DFT results

When PdLi$_{2}$O$_{2}$ in Immm is calculated with GGA-PBEsol, the magnetic moment per atom is 0.00 μB/atom.
We ran r2SCAN+rVV10 on Tl3AsS3 in R3m and found that its magnetic moment per atom is 0.00 μB/atom.